compound & space group & case & functional & remark & result \\
\hline
K2 Na2 O1 Se1 & P4mm, no. 99 & - & DFT (LDA) & - & calculated band gap Eg 1.6 eV \\
Au2 Ca1 Ga2 Sr1 & P-3m1, no. 164 & -0.75% strain applied along the [1-100] axis & DFT-HSE06 & - & calculated band gap Eg 0.0 eV \\
Ag1 Au6 Li1 & Cmmm, no. 65 & - & DFT-HSE06 & - & DOS near EF (about ±0.4 eV) 0.236 states/eV per atom; highest zone-center phonon frequency of the computed cell 274.1 cm⁻¹ \\
Mo1 O6 W1 & R3m, no. 160 & pressurized to 2 GPa & MACE-MPA-0 (machine-learned potential) & - & minimum optical phonon frequency ω_min at the Γ point (imaginary modes negative) -52.14 cm⁻¹ \\
Nb1 Sc1 Sn1 & P4/nmm, no. 129 & constrained to the ScNbGe lattice & DFT-HSE06 & - & DOS near EF (about ±0.2 eV) 0.702 states/eV per atom \\
C1 Hf2 N4 & P-3m1, no. 164 & - & DD-PBE0 & - & calculated direct band gap 3.833 eV \\
Al4 Rh1 Ti1 & Cmmm, no. 65 & - & DFT-HSE06 & - & minimum optical phonon frequency ω_min at the Γ point (imaginary modes negative) -60.86 cm⁻¹ \\
Cd1 I1 Li1 Se1 & R3m, no. 160 & - & PET-OMat-S (machine-learned potential) & - & elastic modulus C44 7.06 GPa; Poisson's ratio νH in the Hill approximation 0.336; polycrystalline longitudinal sound velocity 3.041 km/s; aggregate shear-wave velocity VS 1.511 km/s; θD^el 160.2 K \\
Ga1 Li1 S1 Se1 & I212121, no. 24 & ε_biax = +1.5% in the (001) plane & GW (G₀W₀@HSE06) & - & calculated direct band gap 4.429 eV \\
Ag1 Cl6 Ir1 Rb2 & P-3m1, no. 164 & - & DFT-PBEsol & - & directional harmonic mean hole mass ⟨1/mh*⟩⁻¹ 1.843 m₀; Hill shear modulus 4.90 GPa; VRH Young's modulus 13.01 GPa; elastic modulus C11 25.82 GPa; elastic modulus C12 8.77 GPa \\
Ru1 Ta5 & C2/m, no. 12 & - & PET-OMat-S (machine-learned potential) & - & B0 212 GPa \\
Co1 Ge2 Ni1 & Pmc21, no. 26 & - & DFT-PBEsol & - & formation energy from the elements -0.3 eV atom⁻¹ \\
TiNiC & P-62m & - & MS1 & - & DOS near EF (about ±0.2 eV) 0.306 states/eV per atom \\
TaSe2 & R-3m & -2.25% uniaxial strain along [11-20] & DFT (LDA) & - & minimum optical phonon frequency ω_min at the Γ point (imaginary modes negative) 153.9 cm⁻¹ \\
Al4 Co1 & R-3m, no. 166 & - & EAM (force field) & - & minimum optical phonon frequency ω_min at the Γ point (imaginary modes negative) 78.50 cm⁻¹ \\
Al3 Cu1 Pt1 Ti1 & Pmm2, no. 25 & - & DFT-PBEsol & - & mean atomic volume 17 A^3/atom \\
Al1 Ga2 In5 N8 & P1, no. 1 & - & DFT-PBEsol & - & enthalpy of mixing ΔH_mix from the Pmn21 end members GaAl3N4 and GaIn3N4 13.05 meV atom⁻¹ \\
Pd1 Ru1 Zr2 & Fm-3m, no. 225 & - & optB88-vdW & - & minimum optical phonon frequency ω_min at the Γ point (imaginary modes negative) 110.5 cm⁻¹ \\
Be1 Cd4 S4 Se1 & R3m, no. 160 & - & DFT-r2SCAN & without LO-TO splitting & highest optical phonon frequency at Γ 614 cm⁻¹ \\
Au1 Ba1 In1 Zn1 & R3m, no. 160 & - & DFT-PBEsol & - & minimum optical phonon frequency ω_min at the Γ point (imaginary modes negative) 62.46 cm⁻¹ \\
RhBiSe & P213 & at 10 GPa & r²SCAN+rVV10 & - & mean atomic volume 20 A^3/atom \\
Mg5 S1 Se4 & I4/mmm, no. 139 & ε_biax = -1.5% in the (001) plane & BEEF-vdW & - & mean atomic volume 20 A^3/atom \\
C2 Mo1 N3 Nb4 & P-6m2, no. 187 & - & DFT-PBEsol & - & intrinsic resistivity at 300 K 25 micro-ohm cm \\
ZrSnO4 & Cmmm & at 8 GPa & DFT-r2SCAN & - & mean atomic volume 12 A^3/atom \\
C1 Mo2 Si2 & P63/mmc, no. 194 & constrained to the Mo2Ga2C lattice & DFT-PBEsol & - & DOS near EF (about ±0.2 eV) 0.619 states/eV per atom \\
Ca2 Cu1 Si1 & Fm-3m, no. 225 & - & DFT-HSE06 & without LO-TO splitting & highest optical phonon frequency at Γ 233 cm⁻¹ \\
cubic SrF2 & Fm-3m & - & DFT-PBEsol & - & minimum optical phonon frequency ω_min at the Γ point (imaginary modes negative) 215.2 cm⁻¹ \\
Ge3 S2 Se4 & P-3m1, no. 164 & - & r²SCAN+rVV10 & without LO-TO splitting & highest optical phonon frequency at Γ 378 cm⁻¹ \\
Cu1 In5 Zr1 & P4/mmm, no. 123 & - & DFT-r2SCAN & - & density 7.939 g cm⁻³; nearest-neighbor distance averaged over all atoms 2.833 Å; lattice parameter a 4.439 Å; lattice parameter c 7.738 Å; average Cu-site bond length (8 nearest neighbors) 2.711 Å \\
Rb2AgNbO4 & I-42m & - & sX-LDA & - & calculated direct band gap 3.732 eV \\
In8P7As & P3m1 & - & GFN1-xTB (tight binding) & - & mean atomic volume 27 A^3/atom \\
H2InCl5 & P1 & on the lattice of H2GaCl5 & r²SCAN+D3(BJ) & - & minimum optical phonon frequency ω_min at the Γ point (imaginary modes negative) 52.52 cm⁻¹ \\